Computed values

We ran r2SCAN on HSE06 geometries on a Mg–vacancy defect pair (Mg_Al–V_N) in wurtzite AlN (charge +1, spin 1/2, about Cs symmetry, nucleus: Al with 3 N at 1.83 to 1.85 Å, with the most spin, mean of 2 alike) and found that its ²⁷Al quadrupolar coupling constant is 21.7 MHz and its site spin magnetisation (Voronoi-cell integration) is 0.215 electrons.